Q: What does HSE06 give for intermetallic ScPt2Ni (P4/mmm)?
A: The electronic density of states near the Fermi level (within about 0.2 eV) is 0.320 states/eV per atom, the spin polarization ratio near the Fermi energy is -60.31 %, the shear modulus (VRH average) is 95.69 GPa, the Young's modulus E in the Hill approximation is 244.8 GPa, the C11 is 328.8 GPa and the C12 is 93.56 GPa.

Q: What does TPSS give for intermetallic MgZrIrRh (F-43m)?
A: The electronic density of states near the Fermi level (within about 0.2 eV) is 0.246 states/eV per atom and the Fermi velocity averaged over the Fermi surface is 4.205 10⁵ m/s.

Task: estimate the PBEsol result for the zirconium sulfide Zr2S (P6_3/mmc).
Answer: electronic density of states near the Fermi level (within about 0.2 eV) 0.432 states/eV per atom

Q: What does sX-LDA give for intermetallic NbRuIrMo (Pmmm) (in the unit cell of NbRuIrCo)?
A: The electronic density of states near the Fermi level (within about 0.2 eV) is 0.714 states/eV per atom and the Fermi velocity averaged over the Fermi surface is 7.576 10⁵ m/s.

Q: What does r2SCAN-L give for the strontium copper phosphide SrCuP (P6_3/mmc) (in the unit cell of BaCuP)?
A: The electronic density of states near the Fermi level (within about 0.2 eV) is 0.118 states/eV per atom.

Q: What does HSE06 give for intermetallic Ta4W (R-3m) (uniaxial [11-20] strain of -1.5%)?
A: The electronic density of states near the Fermi level (within about 0.2 eV) is 0.843 states/eV per atom, the E_strain is 2.864 meV/atom and the tension-positive uniaxial stress is -3.295 GPa.

Q: What does AM05 give for ZnMnSn (P4/nmm) (remark: not the ground state)?
A: The electronic density of states near the Fermi level (within about 0.2 eV) is 0.582 states/eV per atom, the spin polarization ratio near the Fermi energy is -37.61 % and the largest single-site spin moment (m_max) is 2.296 μB.

Task: estimate the r²SCAN result for RuAg4 (R-3m) (on the lattice of RuPt4).
Answer: electronic density of states near the Fermi level (within about 0.2 eV) 0.473 states/eV per atom and spin polarization ratio near the Fermi energy -31.65 %

Q: What does OFR2 give for intermetallic MgTiCuZn (F-43m) (P = 20 GPa)?
A: The electronic density of states near the Fermi level (within about 0.2 eV) is 0.458 states/eV per atom and the Fermi velocity averaged over the Fermi surface is 4.593 10⁵ m/s.

Task: estimate the PBEsol+SOC result for MnGaO3 (P63/mmc) (on the lattice of NiGaO3).
Answer: electronic density of states near the Fermi level (within about 0.2 eV) 0.269 states/eV per atom, largest single-site spin moment (m_max) 3.726 μB and max. abs. orbital moment on a single atom 0.015 μB

Task: estimate the vdW-DF2 result for the ruthenium zinc phosphide Ru2ZnP (P4/mmm).
Answer: electronic density of states near the Fermi level (within about 0.2 eV) 0.812 states/eV per atom and Fermi velocity averaged over the Fermi surface 3.300 10⁵ m/s

Q: What does HSE06 give for EuGe2-type BaSi2?
A: The electronic density of states near the Fermi level (within about 0.2 eV) is 0.198 states/eV per atom and the Fermi velocity averaged over the Fermi surface is 6.334 10⁵ m/s.

Task: estimate the PBEsol result for intermetallic Hf3Zn2Sn (P4/mmm).
Answer: electronic density of states near the Fermi level (within about 0.2 eV) 0.706 states/eV per atom, direction-averaged Drude plasma frequency 4.123 eV, ωp (basal plane) 4.707 eV, unscreened plasma frequency along c 2.583 eV, direction-averaged ρλ 13.84 10⁻¹⁶ Ω m² and basal-plane resistivity scaling figure of merit (ρ0λ) 10.70 10⁻¹⁶ Ω m²

Task: estimate the LDA result for Ni3Sn (P63/mmc) (+1.6% biaxial strain in the (0001) plane).
Answer: electronic density of states near the Fermi level (within about 0.2 eV) 0.621 states/eV per atom, E_strain 6.583 meV/atom and ⟨σ∥⟩ (tension positive) 4.926 GPa

Q: What does LDA give for intermetallic Ti2Pt3 (C2/m)?
A: The electronic density of states near the Fermi level (within about 0.2 eV) is 0.855 states/eV per atom.

Task: estimate the SOGGA11 result for the tungsten niobium antimonide W2NbSb (P4_2/mmc) (in the unit cell of Ta2NbSb).
Answer: electronic density of states near the Fermi level (within about 0.2 eV) 0.624 states/eV per atom

Task: estimate the GW (G₀W₀@PBEsol) result for intermetallic HfRu2In (Fm-3m).
Answer: electronic density of states near the Fermi level (within about 0.2 eV) 1.083 states/eV per atom and Fermi velocity averaged over the Fermi surface 2.625 10⁵ m/s

Task: estimate the PBEsol result for intermetallic TiPtHg (P4/nmm).
Answer: electronic density of states near the Fermi level (within about 0.2 eV) 0.898 states/eV per atom, shear modulus (VRH average) 37.54 GPa, Young's modulus E in the Hill approximation 102.7 GPa, C11 174.3 GPa, C12 138.1 GPa and C13 110.3 GPa

Task: estimate the LDA result for Cu3Au-type MnNi3 (uniaxial [001] strain of -1%).
Answer: electronic density of states near the Fermi level (within about 0.2 eV) 1.319 states/eV per atom, Fermi velocity averaged over the Fermi surface 2.137 10⁵ m/s, spin polarization ratio near the Fermi energy 17.37 % and largest single-site spin moment (m_max) 3.041 μB
In the lab, unstrained MnNi3 (Pm-3m) shows an ordered moment of 3.18 μB (powder, for Mn, ordered, W = 0.905, neutron diffraction).

Task: estimate the MS-PBEl result for intermetallic TaWRu4Pt2 (C2/m).
Answer: electronic density of states near the Fermi level (within about 0.2 eV) 0.634 states/eV per atom

Task: estimate the WC result for RbBi2 (Fd-3m) (on the lattice of CsBi2) (remark: doubtful).
Answer: electronic density of states near the Fermi level (within about 0.2 eV) 0.689 states/eV per atom

Task: estimate the r²SCAN result for TiMoGe (Pmm2).
Answer: electronic density of states near the Fermi level (within about 0.2 eV) 0.474 states/eV per atom and direction-averaged ρλ 38.97 10⁻¹⁶ Ω m²

Task: estimate the PBEsol result for the titanium zinc telluride Ti6ZnTe2 (P-62m) (remark: doubtful: the average over energy may be far from the value at the Fermi level itself, and can even change the other way).
Answer: electronic density of states near the Fermi level (within about 0.2 eV) 0.847 states/eV per atom

Q: What does r²SCAN give for Pd?
A: The electronic density of states near the Fermi level (within about 0.2 eV) is 2.162 states/eV per atom, the Fermi velocity averaged over the Fermi surface is 2.928 10⁵ m/s, the shear modulus (VRH average) is 41.34 GPa, the Young's modulus E in the Hill approximation is 115.5 GPa, the C11 is 215.3 GPa and the C12 is 171.1 GPa.
Experiment gives it a shear modulus of 44.1 GPa (polycrystal, 293 K), a Young's modulus of 117 GPa (fcc), a C11 of 234 GPa and a C12 of 177.1 GPa (single crystal, 293 K, ultrasonic).